Calculations on Ag3GeTe4 (Pm-3m) with r²SCAN+rVV10, with independent particles yield a film's extinction coefficient k at 248 nm of 2.18 and a film's refractive index n at 248 nm of 1.33. With DD-r²SCANH with spin-orbit coupling, we obtain for LiRhGeO4 (Imma) a calculated band gap of 4.52 eV. Calculations on orthorhombic Bi3SiS6 (Cmc2_1) with Boltzmann equation in r²SCAN+rVV10 yield a mean width of the phonons, as a share of their frequency, at 300 K by the Boltzmann equation in r2SCAN of 9.67 %. Calculations on Cu2(PO4)F (C2/c) with r²SCAN+U yield a density of 4.65 g/cm³ and an energy above competing phases of -12 meV/atom. Calculations on apatite-type Sr10(PO4)6S with r2SCAN yield a shear modulus of 41 GPa and a Young's modulus of 105 GPa. With r²SCAN+rVV10, we obtain for tetragonal Ti2NbZn (I4/mmm) (remark: the magnetic order is undecided) a largest atomic moment of 0.30 μB, a magnetisation of 0.00 T, a size of the spin polarisation at Fermi level of 0.00 % and a lead of parallel spins over the best other order of 0.0 meV per magnetic atom. With r²SCAN, with independent particles, we obtain for tetragonal Fe2Al3 (I4/mmm) a film's extinction coefficient k at 365 nm of 2.13 and a film's refractive index n at 365 nm of 3.18. With HSE06, we obtain for rhombohedral Sr3MoO6 (R-3) a net moment of 0.00 μB per atom.